DFT results

TiAlCoCu2 (space group Cmcm); r²SCAN; average nearest-neighbor distance around Al (CN = 14): 2.708 angstrom